With DD-PBE0 on HSE06 geometries, we obtain for the carbon-phosphorus pair (C_i–P_Si) in 4H-silicon carbide (4H polytype, charge +1, spin 1, on the hexagonal site of Si, about Cs symmetry, nucleus: C with 1 C at 1.36 Å, 1 P at 1.70 Å and 1 Si at 1.82 Å, part of the defect, 1.36 Å from the atom with the most spin) an isotropic ¹³C hyperfine coupling a of 18.1 MHz, an axial ¹³C hyperfine coupling b (A∥ = a + 2b) of 23.5 MHz and a net spin on the atom (in its Voronoi cell) of 0.591 electrons.
With HSE, we obtain for a divacancy (V2) (V_C–V_C) in cubic diamond (carbon) (charge +1, spin 1/2, about Cs symmetry, nucleus: C with 4 C at 1.54 to 1.56 Å, 2.43 Å from the atom with the most spin, mean of 2 alike, the higher in isotropic coupling's size of 2 such) (remark: may be spin-contaminated) an isotropic ¹³C hyperfine coupling a of 22.3 MHz, an axial ¹³C hyperfine coupling b (A∥ = a + 2b) of 3.16 MHz, a net spin on the atom (in its Voronoi cell) of 0.025 electrons, a net s spin on the atom (in its PAW sphere) of 0.003 electrons and a net p spin on the atom (in its PAW sphere) of 0.015 electrons.
Calculations on the carbon-aluminum pair (C_N–Al_Si) in β-silicon nitride (charge +1, spin 1/2, on the N site with 3 Si at a mean 1.73 Å, about C1 symmetry, nucleus: C with 1 N at 1.54 Å, 2 Si at 1.93 Å and 1 Al at 2.26 Å, part of the defect and with the most spin) with DD-PBE0 on HSE06 geometries yield an isotropic ¹³C hyperfine coupling a of 67.5 MHz, an axial ¹³C hyperfine coupling b (A∥ = a + 2b) of 59.9 MHz and a net spin on the atom (in its Voronoi cell) of 0.603 electrons.
Calculations on the vacancy-carbon pair (V_N–C_N) in w-aluminum nitride (charge +3, spin 1/2, about Cs symmetry, nucleus: C with 4 Al at 1.89 to 2.08 Å, part of the defect and with the most spin) with DD-PBE0 on HSE06 geometries yield an isotropic ¹³C hyperfine coupling a of 23.3 MHz, an axial ¹³C hyperfine coupling b (A∥ = a + 2b) of 55.5 MHz and a net spin on the atom (in its Voronoi cell) of 0.639 electrons.
Calculations on the carbon-carbon pair (C_i–C_i) in diamond cubic silicon (charge -1, spin 1/2, about Cs symmetry, nucleus: C with 3 Si at 1.79 to 1.86 Å, part of the defect and with the most spin) with DD-PBE0 on HSE06 geometries yield an isotropic ¹³C hyperfine coupling a of 39.7 MHz, an axial ¹³C hyperfine coupling b (A∥ = a + 2b) of 44.1 MHz and a net spin on the atom (in its Voronoi cell) of 0.506 electrons.
With r2SCAN on HSE06 geometries, we obtain for C on O's site next to C on O's site in alpha-quartz SiO2 (space group P3221) (charge +1, spin 1/2, about C1 symmetry, nucleus: C with 1 C at 1.30 Å and 2 Si at 1.87 Å, part of the defect and with the most spin) (remark: this charge is never the stable one; in a test radical the isotropic part was over 25% off the all-electron value) an isotropic ¹³C hyperfine coupling a of 24.4 MHz and an axial ¹³C hyperfine coupling b (A∥ = a + 2b) of 35.1 MHz.
With DD-PBE0 on HSE06 geometries, we obtain for C on O's site next to a vacancy of O in HfZrO4 (space group Pc) (polar orthorhombic phase, Hf and Zr in alternate (001) planes, charge +3, spin 1/2, on the O site with 1 Hf and 2 Zr at a mean 2.11 Å and the O site with 2 Hf and 1 Zr at a mean 2.11 Å, about C1 symmetry, nucleus: C with 1 O at 1.40 Å, 2 Hf at 2.19 to 2.42 Å and 1 Zr at 2.27 Å, part of the defect and with the most spin) an isotropic ¹³C hyperfine coupling a of 57.1 MHz, an axial ¹³C hyperfine coupling b (A∥ = a + 2b) of 63.0 MHz and a net spin on the atom (in its Voronoi cell) of 0.651 electrons.